First-principles data

Calculations on an In atom (neighbours O at 2.06, 2.07, 2.14, 2.14 and 2.20 Å; nearest metal Zn at 2.94 Å; 4.93 Å from the defect) at an O vacancy (charge +1; the missing O was bonded to 1 In and 3 Zn; nearest metals In at 1.8 Å, Zn at 2.2 Å, Zn at 2.4 Å, Zn at 2.5 Å and Ga at 3.5 Å) in amorphous InGaZnO4 (cooled at 270 K/ps) with r2SCAN (remark: a learned potential made the glass; it may ionize in a larger cell; this form is never the stable one in HSE06) yield a net s spin on the atom (in its PAW sphere) of 0.003 electrons, a net p spin on the atom (in its PAW sphere) of 0.001 electrons and a net d spin on the atom (in its PAW sphere) of 0.001 electrons.
With r2SCAN, we obtain for a Zn atom (neighbours O at 1.97, 2.02, 2.07 and 2.08 Å; H at 1.70 Å; nearest metal Zn at 2.76 Å; 1.7 Å from the defect) at an O vacancy holding two H (charge +1; as two H on metals; the missing O was bonded to 3 In; nearest metals In at 2.1 Å, In at 2.1 Å, In at 2.2 Å, Zn at 3.3 Å and Zn at 3.4 Å) in In-Zn-O in the amorphous phase (In:Zn at. ratio 5:1) (remark: a learned potential made the glass; the structure isn't a minimum in HSE06; this form is never the stable one in HSE06) a net s spin on the atom (in its PAW sphere) of -0.012 electrons, a net p spin on the atom (in its PAW sphere) of 0.003 electrons and a net d spin on the atom (in its PAW sphere) of 0.079 electrons.
Calculations on an O atom (neighbours Ga at 1.91 Å (which has 3 O), Ga at 1.92 Å (4 O), Zn at 2.05 Å (6 O), Zn at 2.06 Å (4 O); 3.07 Å from the defect) at an O vacancy holding one H (charge 0; as H on metal; the missing O was bonded to 3 In and 1 Ga; nearest metals Ga at 1.8 Å, In at 2.4 Å, In at 2.5 Å, In at 2.6 Å and Ga at 3.4 Å) in amorphous indium gallium zinc oxide with an atomic ratio of In:Ga:Zn = 2:1:2 with r2SCAN (remark: a learned potential made the glass; it may ionize in a larger cell; this form is never the stable one in HSE06) yield a net s spin on the atom (in its PAW sphere) of 0.005 electrons and a net p spin on the atom (in its PAW sphere) of 0.044 electrons.
Calculations on an In atom (neighbours O at 2.11, 2.15, 2.16 and 2.17 Å; nearest metal Zn at 3.00 Å; 1.97 Å from the defect) with the most spin in its sphere at an O vacancy (charge +1; the missing O was bonded to 2 In and 2 Zn; nearest metals In at 2.0 Å, Zn at 2.3 Å, Zn at 2.5 Å, In at 2.7 Å and Zn at 3.2 Å) in In-Zn-O in the amorphous phase (In:Zn at. ratio 1:2) with LAK on r2SCAN geometries (remark: a learned potential made the glass; it may ionize in a larger cell; this form is never the stable one in HSE06) yield a net s spin on the atom (in its PAW sphere) of 0.066 electrons, a net p spin on the atom (in its PAW sphere) of 0.066 electrons and a net d spin on the atom (in its PAW sphere) of 0.011 electrons.
Calculations on a Zn atom (neighbours O at 1.93, 1.96, 1.96 and 2.01 Å; nearest metal In at 2.98 Å; 2.66 Å from the defect) at interstitial H (charge 0; as H on metal; nearest metals In at 2.4 Å, Zn at 2.7 Å, Zn at 2.8 Å, Zn at 3.0 Å and In at 3.1 Å) in amorphous In-Ga-Zn oxide (In:Ga:Zn = 3:1:2) with HSE06 on r2SCAN geometries (remark: a learned potential made the glass; the structure isn't a minimum in HSE06; this form is never the stable one in HSE06) yield a net s spin on the atom (in its PAW sphere) of -0.002 electrons, a net p spin on the atom (in its PAW sphere) of -0.002 electrons and a net d spin on the atom (in its PAW sphere) of 0.003 electrons.
With r2SCAN, we obtain for an O atom (neighbours Ga at 1.85 Å (which has 3 O), Zn at 1.92 Å (4 O), In at 2.13 Å (5 O); 3.26 Å from the defect) at an O vacancy holding two H (charge +1; as H2; the missing O was bonded to 2 In, 1 Ga and 1 Zn; nearest metals Ga at 2.0 Å, Zn at 2.6 Å, In at 2.8 Å, In at 3.1 Å and In at 3.6 Å) in amorphous In-Ga-Zn oxide (In:Ga:Zn = 3:2:1) (remark: a learned potential made the glass; it may ionize in a larger cell; this form is never the stable one in HSE06) a net s spin on the atom (in its PAW sphere) of 0.011 electrons and a net p spin on the atom (in its PAW sphere) of 0.049 electrons.
With r2SCAN, we obtain for an In atom (neighbours O at 2.07, 2.09, 2.15, 2.25, 2.40 and 2.47 Å; nearest metal Zn at 3.03 Å; 4.48 Å from the defect) at an O vacancy (charge +1; the missing O was bonded to 3 In and 1 Zn; nearest metals In at 1.4 Å, In at 2.5 Å, In at 2.6 Å, Zn at 2.6 Å and Zn at 3.6 Å) in amorphous indium gallium zinc oxide with an atomic ratio of In:Ga:Zn = 2:1:1 (remark: a learned potential made the glass; it may ionize in a larger cell; this form is never the stable one in HSE06) a net s spin on the atom (in its PAW sphere) of 0.006 electrons, a net p spin on the atom (in its PAW sphere) of 0.003 electrons and a net d spin on the atom (in its PAW sphere) of 0.001 electrons.
Calculations on an O atom (neighbours Ga at 1.86 Å (which has 4 O), Ga at 1.93 Å (3 O), Zn at 1.93 Å (4 O); 2.73 Å from the defect) at an O vacancy (charge +1; the missing O was bonded to 2 Ga and 1 Zn; nearest metals Ga at 1.7 Å, Zn at 2.6 Å, Zn at 3.1 Å, Ga at 3.2 Å and Zn at 3.5 Å) in amorphous In-Ga-Zn oxide (In:Ga:Zn = 1:3:6) with HSE06 on r2SCAN geometries (remark: a learned potential made the glass; this form is never the stable one in HSE06) yield a net s spin on the atom (in its PAW sphere) of 0.009 electrons and a net p spin on the atom (in its PAW sphere) of 0.037 electrons.
Calculations on a Ga atom (neighbours O at 1.80, 1.90 and 1.95 Å; nearest metal Ga at 2.87 Å; 4.85 Å from the defect) with the most spin in its sphere at an O vacancy holding one H (charge 0; as H on metal; the missing O was bonded to 2 Ga and 1 Zn; nearest metals Zn at 1.6 Å, Ga at 1.9 Å, Ga at 2.2 Å, Zn at 3.3 Å and Zn at 3.6 Å) in Ga-Zn-O in the amorphous phase (Ga:Zn at. ratio 2:1) with r2SCAN (remark: a learned potential made the glass; this form is never the stable one in HSE06) yield a net s spin on the atom (in its PAW sphere) of 0.072 electrons, a net p spin on the atom (in its PAW sphere) of 0.091 electrons and a net d spin on the atom (in its PAW sphere) of 0.016 electrons.
Calculations on a Zn atom (neighbours O at 1.96, 1.97, 1.99 and 2.07 Å; H at 1.73 Å; nearest metal Zn at 2.93 Å; 1.73 Å from the defect) at interstitial H (charge 0; as H on metal; nearest metals Zn at 1.7 Å, Zn at 1.8 Å, Zn at 2.4 Å, Zn at 2.7 Å and Zn at 3.4 Å) in amorphous Ga-Zn oxide (Ga:Zn = 1:5) with HSE06 on r2SCAN geometries (remark: a learned potential made the glass; the structure isn't a minimum in HSE06; this form is never the stable one in HSE06) yield a net s spin on the atom (in its PAW sphere) of -0.015 electrons, a net p spin on the atom (in its PAW sphere) of -0.001 electrons and a net d spin on the atom (in its PAW sphere) of 0.084 electrons.
Calculations on an O atom (neighbours Ga at 1.88 Å (which has 4 O), In at 2.22 Å (5 O), In at 2.23 Å (6 O), In at 2.37 Å (6 O); 3.46 Å from the defect) at an O vacancy (charge +1; the missing O was bonded to 2 In and 1 Ga; nearest metals In at 1.9 Å, In at 2.0 Å, Ga at 2.3 Å, Ga at 3.6 Å and Ga at 3.6 Å) in amorphous In-Ga oxide (In:Ga = 1:1) with HSE06 on r2SCAN geometries (remark: a learned potential made the glass; this form is never the stable one in HSE06) yield a net s spin on the atom (in its PAW sphere) of 0.005 electrons and a net p spin on the atom (in its PAW sphere) of 0.040 electrons.
Calculations on an In atom (neighbours O at 2.10, 2.15, 2.16, 2.19, 2.36 and 2.36 Å; nearest metal In at 3.12 Å; 4.72 Å from the defect) at an O vacancy holding one H (charge 0; as H on metal; the missing O was bonded to 4 In; nearest metals In at 1.9 Å, In at 2.0 Å, In at 2.4 Å, In at 3.8 Å and In at 3.8 Å) in In-Ga-O in the amorphous phase (In:Ga at. ratio 3:1) with r2SCAN (remark: a learned potential made the glass; it may ionize in a larger cell; this form is never the stable one in HSE06) yield a net s spin on the atom (in its PAW sphere) of 0.005 electrons, a net p spin on the atom (in its PAW sphere) of 0.002 electrons and a net d spin on the atom (in its PAW sphere) of 0.001 electrons.
With r2SCAN, we obtain for an In atom (neighbours O at 2.10, 2.14, 2.20, 2.26, 2.27 and 2.31 Å; nearest metal Zn at 3.28 Å; 4.74 Å from the defect) at an O vacancy (charge +1; the missing O was bonded to 1 In, 1 Ga and 2 Zn; nearest metals Ga at 1.7 Å, Zn at 2.2 Å, In at 2.4 Å, Zn at 2.9 Å and Ga at 3.2 Å) in amorphous In-Ga-Zn oxide (In:Ga:Zn = 1:1:2) (remark: a learned potential made the glass; this form is never the stable one in HSE06) a net s spin on the atom (in its PAW sphere) of 0.002 electrons, a net p spin on the atom (in its PAW sphere) of 0.002 electrons and a net d spin on the atom (in its PAW sphere) of 0.001 electrons.
With r2SCAN, we obtain for a Ga atom (neighbours O at 1.84, 1.85, 1.85 and 1.91 Å; nearest metal Ga at 2.91 Å; 6.9 Å from the defect) at an O vacancy holding one H (charge 0; as H on metal; the missing O was bonded to 3 Ga; nearest metals Ga at 1.8 Å, Ga at 1.8 Å, Ga at 1.9 Å, Ga at 3.1 Å and Ga at 3.7 Å) in Ga₂O₃ with an amorphous structure (remark: a learned potential made the glass; this form is never the stable one in HSE06) a net s spin on the atom (in its PAW sphere) of 0.003 electrons, a net p spin on the atom (in its PAW sphere) of 0.003 electrons and a net d spin on the atom (in its PAW sphere) of 0.001 electrons.
Calculations on a Ga atom (neighbours O at 1.88, 1.88 and 1.89 Å; nearest metal Ga at 2.80 Å; 2.16 Å from the defect) with the most spin in its sphere at an O vacancy holding one H (charge 0; as H on metal; the missing O was bonded to 3 Ga; nearest metals Ga at 1.7 Å, Ga at 2.2 Å, Ga at 2.4 Å, Ga at 3.1 Å and Zn at 3.5 Å) in Ga-Zn-O in the amorphous phase (Ga:Zn at. ratio 5:1) with r2SCAN (remark: a learned potential made the glass; this form is never the stable one in HSE06) yield a net s spin on the atom (in its PAW sphere) of 0.191 electrons, a net p spin on the atom (in its PAW sphere) of 0.128 electrons and a net d spin on the atom (in its PAW sphere) of 0.003 electrons.
With HSE06 on r2SCAN geometries, we obtain for an In atom (neighbours O at 2.04, 2.16 and 2.16 Å; nearest metal Ga at 2.88 Å; 1.89 Å from the defect) with the most spin in its sphere at an O vacancy (charge +1; the missing O was bonded to 1 In, 1 Ga and 1 Zn; nearest metals In at 1.9 Å, Zn at 2.0 Å, Ga at 2.6 Å, Ga at 3.7 Å and Ga at 3.9 Å) in amorphous indium gallium zinc oxide with an atomic ratio of In:Ga:Zn = 1:2:1 (remark: a learned potential made the glass; this form is never the stable one in HSE06) a net s spin on the atom (in its PAW sphere) of 0.210 electrons, a net p spin on the atom (in its PAW sphere) of 0.111 electrons and a net d spin on the atom (in its PAW sphere) of -0.003 electrons.
With r2SCAN, we obtain for a Ga atom (neighbours O at 1.81, 1.86, 1.86 and 1.90 Å; H at 2.18 Å; nearest metal Ga at 2.93 Å; 2.18 Å from the defect) at interstitial H (charge 0; as H on metal; nearest metals Ga at 2.2 Å, In at 2.8 Å, Ga at 2.8 Å, Ga at 3.0 Å and Ga at 3.1 Å) in In-Ga-O in the amorphous phase (In:Ga at. ratio 1:5) (remark: a learned potential made the glass; the structure isn't a minimum in HSE06; this form is never the stable one in HSE06) a net s spin on the atom (in its PAW sphere) of -0.007 electrons, a net p spin on the atom (in its PAW sphere) of -0.003 electrons and a net d spin on the atom (in its PAW sphere) of 0.012 electrons.
With HSE06 on r2SCAN geometries, we obtain for an In atom (neighbours O at 2.01, 2.08, 2.19, 2.22 and 2.40 Å; nearest metal In at 3.11 Å; 6.75 Å from the defect) at an O vacancy (charge +1; the missing O was bonded to 2 In and 2 Zn; nearest metals In at 1.7 Å, In at 2.1 Å, Zn at 2.4 Å, Zn at 2.7 Å and Zn at 2.9 Å) in amorphous indium gallium zinc oxide with an atomic ratio of In:Ga:Zn = 5:1:6 (remark: a learned potential made the glass; it may ionize in a larger cell; this form is never the stable one in HSE06) a net s spin on the atom (in its PAW sphere) of 0.001 electrons, a net p spin on the atom (in its PAW sphere) of 0.000 electrons and a net d spin on the atom (in its PAW sphere) of 0.000 electrons.
With LAK on r2SCAN geometries, we obtain for an O atom (neighbours Ga at 1.85 Å (which has 5 O), In at 2.12 Å (5 O), In at 2.12 Å (4 O); 3.27 Å from the defect) at an O vacancy (charge +1; the missing O was bonded to 3 In and 1 Zn; nearest metals In at 1.9 Å, In at 2.1 Å, In at 2.7 Å, Zn at 2.7 Å and In at 3.6 Å) in amorphous In-Ga-Zn oxide (In:Ga:Zn = 5:1:3) (remark: a learned potential made the glass; it may ionize in a larger cell; this form is never the stable one in HSE06) a net s spin on the atom (in its PAW sphere) of 0.004 electrons and a net p spin on the atom (in its PAW sphere) of 0.053 electrons.
With r2SCAN, we obtain for a Ga atom (neighbours O at 1.82, 1.83 and 1.88 Å; nearest metal Zn at 2.63 Å; 2.72 Å from the defect) with the most spin in its sphere at an O vacancy holding one H (charge 0; as H on metal; the missing O was bonded to 1 Ga and 2 Zn; nearest metals Zn at 1.5 Å, Zn at 2.1 Å, Ga at 2.7 Å, Ga at 3.0 Å and Ga at 3.4 Å) in Ga-Zn-O in the amorphous phase (Ga:Zn at. ratio 1:1) (remark: a learned potential made the glass; this form is never the stable one in HSE06) a net s spin on the atom (in its PAW sphere) of 0.087 electrons, a net p spin on the atom (in its PAW sphere) of 0.103 electrons and a net d spin on the atom (in its PAW sphere) of 0.013 electrons.
With LAK on r2SCAN geometries, we obtain for an In atom (neighbours O at 2.05, 2.06, 2.14, 2.23 and 2.25 Å; nearest metal Zn at 3.09 Å; 4.46 Å from the defect) at an O vacancy holding two H (charge +1; as two H on metals; the missing O was bonded to 2 In and 1 Zn; nearest metals Zn at 1.8 Å, In at 2.1 Å, In at 2.2 Å, In at 3.2 Å and In at 3.4 Å) in In-Zn-O in the amorphous phase (In:Zn at. ratio 1:1) (remark: a learned potential made the glass; the structure isn't a minimum in HSE06; this form is never the stable one in HSE06) a net s spin on the atom (in its PAW sphere) of -0.001 electrons, a net p spin on the atom (in its PAW sphere) of -0.001 electrons and a net d spin on the atom (in its PAW sphere) of 0.001 electrons.
With r2SCAN, we obtain for an O atom (neighbours Ga at 1.83 Å (which has 4 O), Zn at 1.97 Å (3 O), In at 2.12 Å (5 O); H at 2.08 Å; 2.08 Å from the defect) at an O vacancy holding two H (charge +1; as two H on metals; the missing O was bonded to 1 In, 1 Ga and 2 Zn; nearest metals Ga at 1.7 Å, Zn at 1.9 Å, Zn at 2.3 Å, In at 2.8 Å and Zn at 3.5 Å) in amorphous indium gallium zinc oxide with an atomic ratio of In:Ga:Zn = 1:3:2 (remark: a learned potential made the glass; this form is never the stable one in HSE06) a net s spin on the atom (in its PAW sphere) of 0.013 electrons and a net p spin on the atom (in its PAW sphere) of 0.173 electrons.
Calculations on an O atom (neighbours Zn at 1.88 Å (which has 3 O), Zn at 1.95 Å (4 O), Zn at 1.97 Å (4 O); 2.62 Å from the defect) at interstitial H (charge 0; as H on metal; nearest metals Zn at 1.7 Å, Zn at 1.7 Å, Zn at 2.4 Å, Zn at 2.5 Å and Zn at 2.9 Å) in In-Zn-O in the amorphous phase (In:Zn at. ratio 1:5) with LAK on r2SCAN geometries (remark: a learned potential made the glass; the structure isn't a minimum in HSE06; this form is never the stable one in HSE06) yield a net s spin on the atom (in its PAW sphere) of 0.002 electrons and a net p spin on the atom (in its PAW sphere) of 0.086 electrons.
Calculations on an In atom (neighbours O at 2.05, 2.06 and 2.11 Å; nearest metal In at 3.09 Å; 2.18 Å from the defect) at an O vacancy (charge +1; the missing O was bonded to 4 In; nearest metals In at 2.1 Å, In at 2.2 Å, In at 2.3 Å, In at 2.7 Å and Ga at 3.6 Å) in amorphous In-Ga oxide (In:Ga = 2:1) with r2SCAN (remark: a learned potential made the glass; this form is never the stable one in HSE06) yield a net s spin on the atom (in its PAW sphere) of 0.037 electrons, a net p spin on the atom (in its PAW sphere) of 0.043 electrons and a net d spin on the atom (in its PAW sphere) of 0.015 electrons.
With LAK on r2SCAN geometries, we obtain for an In atom (neighbours O at 2.06, 2.09, 2.11, 2.13 and 2.16 Å; nearest metal In at 3.20 Å; 2.17 Å from the defect) at an O vacancy (charge +1; the missing O was bonded to 2 In, 1 Ga and 1 Zn; nearest metals Ga at 1.6 Å, In at 2.2 Å, In at 2.3 Å, Zn at 2.6 Å and Ga at 3.2 Å) in amorphous In-Ga-Zn oxide (In:Ga:Zn = 3:1:1) (remark: a learned potential made the glass; the structure isn't a minimum in HSE06; it may ionize in a larger cell; this form is never the stable one in HSE06) a net s spin on the atom (in its PAW sphere) of 0.002 electrons, a net p spin on the atom (in its PAW sphere) of -0.001 electrons and a net d spin on the atom (in its PAW sphere) of 0.002 electrons.
With r2SCAN, we obtain for an O atom (neighbours Ga at 1.80 Å (which has 3 O), Ga at 1.84 Å (4 O), In at 2.17 Å (6 O); 3.1 Å from the defect) at an O vacancy (charge +1; the missing O was bonded to 1 In and 3 Ga; nearest metals Ga at 1.8 Å, Ga at 1.8 Å, Ga at 2.3 Å, In at 2.8 Å and Ga at 3.1 Å) in In-Ga-O in the amorphous phase (In:Ga at. ratio 1:2) (remark: a learned potential made the glass; this form is never the stable one in HSE06) a net s spin on the atom (in its PAW sphere) of 0.005 electrons and a net p spin on the atom (in its PAW sphere) of 0.034 electrons.
With HSE06 on r2SCAN geometries, we obtain for an In atom (neighbours O at 2.03, 2.07, 2.09, 2.21 and 2.28 Å; nearest metal Zn at 2.93 Å; 2.31 Å from the defect) at an O vacancy (charge +1; the missing O was bonded to 1 In and 2 Ga; nearest metals Ga at 1.8 Å, Ga at 2.0 Å, In at 2.3 Å, Ga at 3.4 Å and Zn at 3.6 Å) in amorphous In-Ga-Zn oxide (In:Ga:Zn = 2:3:1) (remark: a learned potential made the glass; this form is never the stable one in HSE06) a net s spin on the atom (in its PAW sphere) of 0.005 electrons, a net p spin on the atom (in its PAW sphere) of 0.002 electrons and a net d spin on the atom (in its PAW sphere) of 0.003 electrons.